orthorhombic LaPdCuAl5 in No. 44
functional: r2SCAN meta-GGA
450 nm reflectance: 60 %
550 nm reflectance: 62 %
633 nm reflectance: 60 %
650 nm reflectance: 60 %

orthorhombic Pt2CuZn8 in No. 71
functional: r2SCAN meta-GGA
density of states at the Fermi level with spin-orbit coupling: 0.25 per eV per atom
cohesive energy E_c including the spin-orbit interaction: 2.65 eV/atom

Co(H2SeO3)2Cl2·2H2O in P21/c
functional: r²SCAN+U+rVV10
convex hull distance ΔE_hull: 0.0 meV/atom
calculated density: 3.04 g/cm³

tetragonal Ba2AgAl4Ge3 in No. 115
functional: r2SCAN meta-GGA
reflection dip wavelength λ_dip: 630 nm
reflectance R(λ_dip): 51 %

hexagonal DyRe2 in No. 194
functional: r2SCAN meta-GGA
energy width ΔE of the hyperbolic window: 0.00 eV
average interband ε₂ between 800 and 2500 nm: 57

orthorhombic Co2Te in No. 63
functional: r²SCAN+rVV10
mean atomic volume: 18 Å3/atom

Mg2AuGa3 in Pmm2
functional: r2SCAN meta-GGA
C11: 71.6 GPa
C12: 47.0 GPa
C13: 27.1 GPa
C22: 124 GPa
C23: 80.9 GPa
C33: 166 GPa

monoclinic Ba6Bi2SbI3 in No. 12
functional: r²SCAN+rVV10
absolute value of the nuclear quadrupole coupling constant of antimony: 67.6 MHz
highest Sb NQR frequency: 20.3 MHz

cubic LaMgZnAl in No. 216
functional: r2SCAN meta-GGA
mean atomic volume: 23 Å3/atom

orthorhombic Ti3Ni4Ge2Si2 in No. 71
functional: r2SCAN meta-GGA
distance between the nearest nickel and silicon atoms: 2.29 Å
distance between the nearest nickel and germanium atoms: 2.32 Å
distance between the nearest titanium and silicon atoms: 2.62 Å
distance between the nearest titanium and nickel atoms: 2.68 Å

orthorhombic Sc6Ni2Pd in No. 71
functional: r2SCAN meta-GGA
CIELAB lightness L*: 78
colour parameter a*: 1
b* coordinate in CIELAB colour space: 4
CIELAB chroma C*: 5

monoclinic TaNbSe3 in No. 11
functional: r2SCAN meta-GGA
mean atomic volume: 21 Å3/atom